Formula & Symmetry & Theory & Remark & top zone-centre optical mode [cm^-1] \\
\hline
Sr$_2$Pt$_4$Si$_3$ & #119 & DFT-PBEsol & without LO-TO splitting & 403 \\